| compound | space group | case | functional | remark | result |
|---|---|---|---|---|---|
| Zr2Ga | I4/mcm, tetragonal | - | DFT-r2SCAN | without LO-TO splitting | highest zone-center phonon 229 cm-1 |
| Tm(OH)2Cl | Pnma, orthorhombic | at T = 300 K | r2SCAN+rVV10 | - | median speed (heat carriers along the best direction) 2.0 km/s; median lifetime (heat carriers along the best direction) 6.9 ps |
| hexagonal Mn3Ge | P6_3/mmc, hexagonal | at T = 300 K | DFT-r2SCAN | metallic, and in good metals electrons carry most of the heat; the lattice part leaves out scattering by electrons, so may be too high | lattice thermal conductivity 10 W/(m K); isotopically pure lattice thermal conductivity 10 W/(m K); lattice thermal conductivity in 100 nm grains 8.6 W/(m K); lattice thermal diffusivity 3.5 mm²/s; isochoric heat capacity 2.85 MJ/(m³ K); heat capacity weighted anharmonic linewidth percent of frequency 1.0 |
| Ag3Sn2Ge3P6 | I-43m, cubic | - | DFT-r2SCAN | - | formation energy -0.07 eV/atom |
| mullite-type Al5O6(BO3) | - | - | DFT-r2SCAN | - | rms displacement along one axis at 0 K (Al) 0.042 Å; rms displacement along one axis at 0 K (B) 0.050 Å; rms displacement along one axis at 0 K (O) 0.052 Å |
| Bi2W3O10(TeO3)2 | C2/c | at 300 K | DFT-r2SCAN | - | lattice thermal conductivity 1.2 W/(m K); isotopically pure lattice thermal conductivity 1.2 W/(m K); lattice thermal conductivity in 100 nm grains 1.1 W/(m K); lattice thermal diffusivity 0.52 mm²/s; isochoric heat capacity 2.28 MJ/(m³ K); heat capacity weighted anharmonic linewidth percent of frequency 3.1 |
| Sr3FeRhO6 | R-3c, rhombohedral | - | r2SCAN+U and HSE06 | - | static dielectric constant 14.1 |
| LaBiO4 | C2/c, monoclinic | at T = 600 K | DFT-r2SCAN | - | lattice thermal conductivity within one 100 nm grain (a) 2.3 W/(m K); lattice thermal conductivity within one 100 nm grain (b) 1.6 W/(m K); lattice thermal conductivity within one 100 nm grain (c) 2.1 W/(m K) |
| ordered MgSe0.5S0.5 | I-42d, tetragonal | electron transport | HSE06 + spin-orbit coupling | - | highest power factor over relaxation time (with a coefficient of at least 100 microvolt per K, 600 K) 5.5 ×10¹⁰ W/(m K² s); highest power factor over relaxation time (with a coefficient of at least 100 microvolt per K, 900 K) 19 ×10¹⁰ W/(m K² s) |
| Ca6Te5Se | C2/m | holes | r2SCAN + spin-orbit coupling | - | Seebeck coefficient at 600 K (doping 1e+18 per cm³) 548 μV/K; Seebeck coefficient at 600 K (doping 1e+19 per cm³) 351 μV/K; Seebeck coefficient at 600 K (doping 1e+20 per cm³) 168 μV/K; Seebeck coefficient at 600 K (doping 1e+21 per cm³) 50 μV/K |
| PtVO4 | I4_1md, tetragonal | - | DFT-r2SCAN | - | computed band gap 0.70 eV |
| Li3As (lithium arsenide) | P6_3/mmc, hexagonal | electron transport | r2SCAN + spin-orbit coupling | The undoped crystal's own electrons and holes change the coefficient by 10 μV/K or more up to 10¹⁸ per cm³ at 900 K, and the second set's often at heavier doping and lower temperature too. Those values hang on the gap, and on giving electrons and holes the same relaxation time. r2SCAN usually makes a gap too narrow. HSE06 gives these bands a gap of 1.08 eV | Seebeck coefficient at 300 K (doping 1e+18 per cm³) -402 μV/K; Seebeck coefficient at 300 K (doping 1e+19 per cm³) -211 μV/K; Seebeck coefficient at 300 K (doping 1e+20 per cm³) -68 μV/K |